Crystal, Space group, System, Functional, Remark, Result
BiScO4, "Cmmm, #65", -, r2SCAN+rVV10, -, ΔH_f -2.20 eV per atom
CsCu3S2, "P-3m1, #164", "(0001) face, another cut", r2SCAN+rVV10, may be polar, E_surf 0.70 J m-2
Y2Sc2SnSiO, P4/nmm, -, r²SCAN, -, maximum on-site magnetic moment 0.23 μ_B; magnetisation μ_0M 0.13 T; Fermi-level spin polarization magnitude 28 %; min(E_non-FM) − E_FM 9 meV per magnetic atom
Co3NiGa2, P4/mmm, -, r²SCAN, -, ΔH_f -0.16 eV per atom
CsIr4Al3Sn, "P4/nmm, #129", -, r2SCAN+rVV10, -, ΔH_f -0.72 eV per atom
K5Mo4AsO16, "P-1, #2", -, r²SCAN, -, volume 16.2 Å^3/atom
Ba3AgCdS3F3, P-4m2, (111) surface, r²SCAN, -, E_surf 0.66 J m-2
Ca3Hf5Zr2N10, "C2/m, #12", -, r²SCAN, -, volume 12.4 Å^3/atom
BeNiAl4O8, "Cmc21, #36", -, r2SCAN+U, -, volume 8.7 Å^3/atom
Zr2FeNiSb2, I-42d, -, r2SCAN+rVV10, -, incompressibility 145 GPa
CsCa2Nb3O10, "P21/c, #14", -, r²SCAN, -, shear modulus G 52 GPa; tensile modulus 131 GPa
Mn2AlO6, "P42/mnm, #136", -, r²SCAN, the magnetic order is undecided, maximum on-site magnetic moment 2.27 μ_B; magnetisation μ_0M 0.00 T; Fermi-level spin polarization magnitude 0.00 %; min(E_non-FM) − E_FM -3 meV per magnetic atom
CaY2Al6, "I41/amd, #141", -, "r2SCAN, quasi-harmonic to first order", -, "mean linear thermal expansion coefficient at room temperature from r2SCAN 12.3 ppm/K; mean α_L (r²SCAN, 300–1000 K) 13.1 ppm/K; r2SCAN-calculated mean Grüneisen constant at room temperature 1.47; isochoric temperature derivative of pressure at room temperature from r2SCAN 2.77 MPa/K"
Ca3GeTe4, "R3m, #160", (21-31) face, r2SCAN+rVV10, -, E_surf 0.55 J m-2
Sn3O2Br2, Cmcm, interstitial H, "r2SCAN+rVV10, against HSE06's band edges", -, donor depth below E_c 1.01 eV; acceptor ionization energy 1.32 eV; depth of the defect's deepest level from the nearer band edge 1.01 eV; defect formation energy of interstitial hydrogen in the +1 charge state for E_F at the top of the valence band 0.29 eV
Mg2SnTe3, P63/mmc, (0001) surface, r2SCAN+rVV10, -, IP 4.04 eV